Q: What does r2SCAN shifted to the HSE06 gap give for NaLa2AlS5 (space group Cmc21)?
A: The refractive index at long wavelengths is 2.41, the electronic permittivity is 5.81, the refractive index at 589 nm is 2.55, the birefringence at long wavelengths is 0.049, the birefringence at 589 nm is 0.050 and the onset of direct absorption at 1 per μm is 2.69 eV.

Task: estimate the r2SCAN+U shifted to the HSE06 gap result for trigonal LiMnScCl6 (space group P-31c, no. 163).
Answer: refractive index at long wavelengths 1.85, electronic permittivity 3.43, refractive index at 589 nm 1.89, birefringence at long wavelengths 0.001, birefringence at 589 nm 0.001 and Abbe number 30

Q: What does r2SCAN+U shifted to the HSE06 gap give for orthorhombic Cs3CrF7 (space group Pbam, no. 55)?
A: The refractive index at long wavelengths is 1.56, the electronic permittivity is 2.45, the refractive index at 589 nm is 1.58, the birefringence at long wavelengths is 0.006, the birefringence at 589 nm is 0.006 and the onset of direct absorption at 1 per μm is 4.80 eV.

Task: estimate the r2SCAN+rVV10 shifted to the HSE06 gap result for monoclinic Ca2I3Cl (space group C2/m, no. 12).
Answer: refractive index at long wavelengths 1.86, electronic permittivity 3.45, refractive index at 589 nm 1.90, birefringence at long wavelengths 0.018, birefringence at 589 nm 0.021 and Abbe number 27

Q: What does r2SCAN shifted to the HSE06 gap give for triclinic Na2CuSi4O10 (space group P-1, no. 2)?
A: The refractive index at long wavelengths is 1.54, the electronic permittivity is 2.38, the refractive index at 589 nm is 1.55, the birefringence at long wavelengths is 0.040, the birefringence at 589 nm is 0.044 and the Abbe number is 70.

Q: What does r2SCAN+U shifted to the HSE06 gap give for monoclinic Sr3CrSn2O9 (space group C2/m, no. 12)?
A: The refractive index at long wavelengths is 2.03, the electronic permittivity is 4.11, the refractive index at 589 nm is 2.10, the birefringence at long wavelengths is 0.115, the birefringence at 589 nm is 0.168 and the onset of direct absorption at 1 per μm is 2.93 eV.

Task: estimate the r2SCAN+rVV10 shifted to the HSE06 gap result for trigonal Y2SiBr2 (space group P-3m1, no. 164).
Answer: refractive index at long wavelengths 3.50, electronic permittivity 12.2, refractive index at 589 nm 1.97, birefringence at long wavelengths 1.169, birefringence at 589 nm 1.496 and onset of direct absorption at 1 per μm 0.83 eV

Q: What does r2SCAN shifted to the HSE06 gap give for triclinic PtScF6 (space group P-1, no. 2)?
A: The refractive index at long wavelengths is 1.66, the electronic permittivity is 2.74, the refractive index at 589 nm is 1.69, the birefringence at long wavelengths is 0.083, the birefringence at 589 nm is 0.114 and the Abbe number is 22.

Q: What does r2SCAN shifted to the HSE06 gap give for K5PuO6 (space group C2/m)?
A: The refractive index at long wavelengths is 1.86, the electronic permittivity is 3.46, the refractive index at 589 nm is 1.93, the birefringence at long wavelengths is 0.017, the birefringence at 589 nm is 0.023 and the Abbe number is 14.

Task: estimate the r2SCAN shifted to the HSE06 gap result for Na3AlCr2S6 (space group C2/m).
Answer: refractive index at long wavelengths 2.45, electronic permittivity 6.02, refractive index at 589 nm 2.65, birefringence at long wavelengths 0.216, birefringence at 589 nm 0.305 and Abbe number 7.9

Q: What does r2SCAN+rVV10 shifted to the HSE06 gap give for C9H13FN6O3 (space group P-1)?
A: The refractive index at long wavelengths is 1.75, the electronic permittivity is 3.05, the refractive index at 589 nm is 1.79, the birefringence at long wavelengths is 0.459, the birefringence at 589 nm is 0.517 and the Abbe number is 22.

Q: What does r2SCAN+rVV10 shifted to the HSE06 gap give for La6IrBr10 (space group P-1)?
A: The refractive index at long wavelengths is 2.68, the electronic permittivity is 7.21, the refractive index at 589 nm is 1.92, the birefringence at long wavelengths is 0.288, the birefringence at 589 nm is 0.445 and the onset of direct absorption at 1 per μm is 0.59 eV.

Q: What does r2SCAN shifted to the HSE06 gap give for rhombohedral LiBa3OsO6 (space group R-3c, no. 167)?
A: The refractive index at long wavelengths is 2.10, the electronic permittivity is 4.43, the refractive index at 589 nm is 2.21, the birefringence at long wavelengths is 0.066, the birefringence at 589 nm is 0.130 and the Abbe number is 7.9.

Q: What does r2SCAN+U shifted to the HSE06 gap give for tetragonal Fr3Co2F7 (space group I4/mmm, no. 139)?
A: The refractive index at long wavelengths is 1.63, the electronic permittivity is 2.66, the refractive index at 589 nm is 1.64, the birefringence at long wavelengths is 0.003, the birefringence at 589 nm is 0.003 and the Abbe number is 70.

Task: estimate the r2SCAN+rVV10 shifted to the HSE06 gap result for monoclinic AgPb5Cl12 (space group C2/m, no. 12).
Answer: refractive index at long wavelengths 2.07, electronic permittivity 4.28, refractive index at 589 nm 2.11, birefringence at long wavelengths 0.170, birefringence at 589 nm 0.284 and onset of direct absorption at 1 per μm 1.51 eV

Q: What does r2SCAN+rVV10 shifted to the HSE06 gap give for C8H2Cu2N12O (space group C2/c)?
A: The refractive index at long wavelengths is 1.76, the electronic permittivity is 3.11, the refractive index at 589 nm is 1.80, the birefringence at long wavelengths is 0.228, the birefringence at 589 nm is 0.251 and the Abbe number is 30.